First-principles data

Formula  Space group  Theory  Result
trigonal CGeNbTi  P-3m1, trigonal  PBEsol  C33 303.1 GPa; C44 145.5 GPa; VRH Poisson's ratio 0.255; speed of sound (longitudinal, polycrystalline) 6.904 km s⁻¹; shear sound speed (polycrystalline) 3.959 km s⁻¹; θD from the mean sound velocity 549.0 K
Ca4BiTe2Cl  I4/mmm  PBEsol  C33 67.45 GPa; C44 16.60 GPa; VRH Poisson's ratio 0.242; speed of sound (longitudinal, polycrystalline) 3.825 km s⁻¹; shear sound speed (polycrystalline) 2.231 km s⁻¹; θD from the mean sound velocity 236.1 K
tetragonal Ca2GaSr  P4/mmm, tetragonal  HSE12s  C33 32.65 GPa; C44 16.24 GPa; VRH Poisson's ratio 0.212; speed of sound (longitudinal, polycrystalline) 3.887 km s⁻¹; shear sound speed (polycrystalline) 2.349 km s⁻¹; θD from the mean sound velocity 231.7 K
Ag2CdPbTe4  I-42m  LDA  C33 56.12 GPa; C44 17.98 GPa; VRH Poisson's ratio 0.379; speed of sound (longitudinal, polycrystalline) 3.101 km s⁻¹; shear sound speed (polycrystalline) 1.367 km s⁻¹; θD from the mean sound velocity 143.4 K
tetragonal Ga2NbSb2Zr  P4mm, tetragonal  HSE06  C33 176.4 GPa; C44 69.89 GPa; VRH Poisson's ratio 0.263; speed of sound (longitudinal, polycrystalline) 4.973 km s⁻¹; shear sound speed (polycrystalline) 2.821 km s⁻¹; θD from the mean sound velocity 342.6 K
Pd2Ag2Al  I4/mmm  PBEsol  C33 177.2 GPa; C44 71.99 GPa; VRH Poisson's ratio 0.345; speed of sound (longitudinal, polycrystalline) 4.643 km s⁻¹; shear sound speed (polycrystalline) 2.256 km s⁻¹; θD from the mean sound velocity 305.1 K
tetragonal Al2InP3  I-4m2, tetragonal  r2SCAN  C33 121.9 GPa; C44 58.31 GPa; VRH Poisson's ratio 0.270; calculated Vickers hardness (empirical relation) 6.821 GPa; speed of sound (longitudinal, polycrystalline) 6.615 km s⁻¹; shear sound speed (polycrystalline) 3.711 km s⁻¹
hexagonal LaScZn4  P6/mmm, hexagonal  PBEsol  C33 118.8 GPa; C44 24.44 GPa; isotropically averaged Drude plasma energy 3.622 eV; in-plane Drude plasma frequency 3.809 eV; ωp ∥ c 3.215 eV; direction-averaged ρλ 14.51 10⁻¹⁶ Ω m²
Ba2TeCl2  P-3m1  LDA  C33 55.42 GPa; C44 21.67 GPa; VRH Poisson's ratio 0.336; speed of sound (longitudinal, polycrystalline) 3.690 km s⁻¹; shear sound speed (polycrystalline) 1.833 km s⁻¹; θD from the mean sound velocity 189.5 K